Simulation summary

Crystal	Case	Theory	Remark	Result
low-density amorphous InGaZnO4 (4.75 g/cm³)	O atom (neighbours Ga at 1.94 Å (which has 4 O), Zn at 2.00 Å (4 O), In at 2.17 Å (5 O), In at 2.25 Å (5 O); 1.8 Å from the defect) at an O vacancy (charge +2; the missing O was bonded to 2 In and 1 Ga; nearest metals Ga at 1.7 Å, In at 2.5 Å, In at 2.7 Å, Zn at 3.1 Å and In at 3.4 Å), broadened by 1 eV, energy scale aligned to the experimental peak of ZnO	LAK with a full core hole on r²SCAN geometries	not checked against measurements; a learned potential made the glass	peak cross-section of the O K-edge absorption (1st of 3 peaks) 1.08 Mb; peak cross-section of the O K-edge absorption (2nd of 3 peaks) 0.82 Mb; peak cross-section of the O K-edge absorption (3rd of 3 peaks) 0.46 Mb
amorphous In-Ga mixed oxide with a molar In-to-Ga ratio of 1:5	O atom (neighbours Ga at 1.88 Å (which has 5 O), Ga at 1.91 Å (5 O), Ga at 1.95 Å (5 O)), defect-free, melt-quenched sample 2, broadened by 1 eV, energy scale aligned to the experimental peak of ZnO	r²SCAN with half a core hole	not checked against measurements; a learned potential made the glass	peak cross-section of the O K-edge absorption (1st of 4 peaks) 1.60 Mb; peak cross-section of the O K-edge absorption (2nd of 4 peaks) 0.77 Mb; peak cross-section of the O K-edge absorption (3rd of 4 peaks) 0.97 Mb; peak cross-section of the O K-edge absorption (4th of 4 peaks) 0.62 Mb
amorphous In-Zn mixed oxide with a molar In-to-Zn ratio of 1:2	O atom (of a hydroxyl; neighbours Zn at 1.99 Å (which has 4 O), Zn at 2.13 Å (4 O), In at 2.29 Å (6 O); H at 0.989 Å; 0.99 Å from the defect) at interstitial H (charge +1; as a hydroxyl; nearest metals Zn at 2.5 Å, Zn at 2.5 Å, In at 2.7 Å, In at 2.9 Å and Zn at 3.1 Å), broadened by 1 eV, energy scale aligned to the experimental peak of ZnO	LAK with a full core hole on r²SCAN geometries	not checked against measurements; a learned potential made the glass; includes a lasting rearrangement of the glass	peak cross-section of the O K-edge absorption (1st of 2 peaks) 1.58 Mb; peak cross-section of the O K-edge absorption (2nd of 2 peaks) 0.44 Mb